DFT (r2SCAN) predicts that a Ga atom (bonded to 5 O; 3.93 Å from the defect) at an O vacancy (charge +2; the missing O was bonded to 2 Ga and 1 Zn; nearest metals Zn at 1.9 Å, Ga at 1.9 Å, Ga at 3.0 Å, Zn at 3.3 Å and Ga at 3.5 Å) in amorphous gallium-zinc oxide (2:1 Ga:Zn) (remark: not checked against measurements; a learned potential made the glass; without the cell's charged background, about 0.2 eV higher per unit of positive charge; with the core hole its sign may differ) has an initial-state ΔBE(Ga 1s) vs. the Ga mean in the defect-free film of -0.18 eV and a Ga 1s binding energy shift without final-state effects, relative to the same atom in the absence of the defect of 0.10 eV.

RPBE//rev-vdW-DF2 predicts that the reaction Mo(PF3)* → Mo* + PF3* on Mo/Si-terminated tetragonal MoSi2(110) (remark: this method puts whole depositions too far uphill; a ligand is bound by another atom than usual) has a ΔE_rxn (species adsorbed separately) of -0.02 eV.

hybrid DFT (HSE06) predicts that a Li_Ga-S_O pair in monoclinic gallia (charge +1, spin 1/2, on the Ga site with 4 O at a mean 1.84 Å and the O site with 3 Ga at a mean 1.91 Å, about C1 symmetry, nucleus: O with 3 Ga at 1.84 to 1.97 Å, 2.78 Å from the atom with the most spin) (remark: this charge is never the stable one) has a ¹⁷O isotropic hyperfine coupling constant of -34.1 MHz, an anisotropic ¹⁷O hyperfine coupling constant b (A∥ = a + 2b) of -12.5 MHz, a ¹⁷O nuclear quadrupole coupling e²Qq/h of 4.21 MHz, a η of 0.62, a spin-up minus spin-down electron count in the atom's Voronoi cell of 0.077 electrons and a net s-electron spin within the atom's projector augmented-wave sphere of 0.004 electrons.

DFT (r2SCAN) predicts that Al on Sc's site next to Zr on Sc's site in cubic Sc2O3 (space group Ia-3) (in its lowest form at each charge) (remark: the supercell may bias an open shell's anisotropy; not checked against measurements) has a lowest eigenvalue of the elastic dipole tensor in charge state 0 (positive for lattice expansion) of -6.6 eV, a second-largest principal component of the elastic dipole tensor for charge state 0 (positive if the defect expands the lattice) of -5.8 eV and a largest principal value of the elastic dipole tensor in charge state 0 (positive for lattice expansion) of -4.7 eV.